Calculated properties

H₂AlCl₅ (space group P1) was studied in GW (G₀W₀@r2SCAN), where its theoretical minimum direct band gap equals 8.910 eV.
Within HSE06, Hf2ZrAl3 (space group Cmmm) is found to have a theoretical band gap Eg of 0.00 eV.
Within HSE06, ZrTi₅O₃ (space group P31m) is found to have a heat of formation of -1.84 eV atom⁻¹.
BaMgAg (space group I4/mmm) was studied in PBEsol, where its min. optical phonon freq. at Γ (imag. as negative) equals 56.08 cm-1, its ρph(300 K) in the ab plane equals 23.88 uOhm cm, its phonon-limited resistivity along the c axis at 300 K equals 73.46 uOhm cm, its dimensionless electron–phonon coupling λel-ph equals 0.402 and its electron MFP at 300 K equals 6.685 nm.